DFT results

compound & system & theory & remark & Bader charge on Ru in the ground state [e] & final-state partial charge on Ru from Bader analysis, including the charge of the core hole [e] \\
\hline
pristine ruthenium (0001) substrate & surface Ru atom (bonded to 9 Ru, and to 2 C and Ru of the adsorbate; level with the adsorbate-free surface's top heavy atom) beside the adsorbed product of the step Ru(dmbd)(CO)3 → Ru(dmbd)(CO)2* + CO* (dmbd = 2,3-dimethylbutadiene), coverage 0.99 per nm² & r2SCAN on r2SCAN+rVV10 geometries & the product may have lower forms & 0.11 & -0.20 \\